## the reaction N2H4* → NH2NH* + H* on Ru(0001) precovered with 1.9 chd per nm², 1.59 nm² cell, chd: 1,3-cyclohexadiene
RPBE//rev-vdW-DF2 results
remark: any barrier to entering the layer is left out
E_a,app (from the gas-phase reactant): 0.58 eV